Calculations on Sn2TeSe (P21/m) with r2SCAN+rVV10 yield a bulk elastic modulus of 28 GPa. Calculations on chalcopyrite CdSiSb2 with r2SCAN+rVV10 yield a bulk elastic modulus of 54 GPa. Calculations on Ti5Al2C3 (R-3m, no. 166) with r²SCAN yield a bulk elastic modulus of 159 GPa. With r²SCAN, we obtain for Fe5Co2Ni (I4/mmm, no. 139) a bulk elastic modulus of 189 GPa. With r²SCAN, we obtain for Cs2Rb6AuIn11 (R-3c, no. 167) a bulk elastic modulus of 13 GPa. With r²SCAN, we obtain for BaLa2MnS5 (I4/mcm) a bulk elastic modulus of 59 GPa. Calculations on LiTiPtIn (F-43m) with r²SCAN yield a bulk elastic modulus of 115 GPa. Calculations on Cs8Ta6O19 (caesium hexatantalate) (I4/m, no. 87) with r²SCAN yield a bulk elastic modulus of 27 GPa. Calculations on Y3Ta2NbO12 (C2/c, no. 15) with r²SCAN yield a bulk elastic modulus of 159 GPa. Calculations on NbIn7S2 (P-3m1, no. 164) with r²SCAN yield a bulk elastic modulus of 42 GPa. With r²SCAN, we obtain for Lu3Au3Bi4 (I-43d) a bulk elastic modulus of 80 GPa. Calculations on CaSm2Ni2 (R-3m) with r²SCAN yield a bulk elastic modulus of 37 GPa.